DFT results

| compound | method | ΔE‡ from the separately adsorbed reactants [eV] |
|---|---|---|
| *H2O + *Br → *HBr + *OH on Mo(110) | RPBE//rev-vdW-DF2 | 1.45 |